Crystal, System, Functional, Remark, Result
"Si(100)-(2×1), with one OH and one H on each dimer, and every OH on the same side of the row", "surface O atom (bonded to H and Si, and to Si of the adsorbate; donating an H bond to O; level with the adsorbate-free surface's top heavy atom) beside intact adsorbed SiF2, coverage 0.85 per nm²", r2SCAN+rVV10, "the surface is metastable, as it has a lower form; at best metastable, as a reacted form is lower", bond length d(O-H) 0.98 Å; bond length d(O-Si) 1.76 Å; bond length between surface O and adsorbate Si 1.92 Å; H···acceptor distance of the hydrogen bond donated to O 1.97 Å
α-cristobalite SiO₂(101) surface with 2.4 OSi(CH3)3 and 2.4 OH groups per nm², "O atom (in C5H5F3O2; bonded to H and C; donating an H bond to O) of reacted trifluoroacetylacetone (enol) (turned into C6H8F3O2 (with CH3 from the slab, on Si)), at a coverage of 0.61/nm²", r2SCAN+rVV10, one of several forms of this termination; other products may be lower, bond length d(O-H) 0.97 Å; bond length d(O-C) 1.35 Å; H···acceptor distance of the hydrogen bond donated to O 2.05 Å; perpendicular height above the outermost heavy atom of the adsorbate-free substrate 2.1 Å
"hydroxylated hexagonal La2O3(0001), with 10.0 OH per nm²", "surface O atom (bonded to H and 3 La; 0.3 Å below the adsorbate-free surface's top heavy atom; one of 2 alike) beside reacted SiCl4 (split into Cl3Si (on O) and Cl (on La)), coverage 0.83 per nm²", r2SCAN+rVV10, "one of several forms of this termination; the surface is metastable, as it has a lower form; other products may be lower", bond length d(O-H) 0.96 Å; shortest O–La bond length 2.48 Å; maximum O–La bond length 2.75 Å
clean (1̄11) face of HfO₂ in the monoclinic phase, "O atom (bonded to H and C, and to Hf of the surface; donating an H bond to O) of intact adsorbed EtCOOH, at a coverage of 0.76/nm²", r2SCAN+rVV10, "at best metastable, as a reacted form is lower; a bond of the surface opens", bond length d(O-H) 0.99 Å; bond length d(O-C) 1.50 Å; d(O–Hf_surf) 2.21 Å; H···acceptor distance of the hydrogen bond donated to O 1.83 Å; perpendicular height above the outermost heavy atom of the adsorbate-free substrate 0.7 Å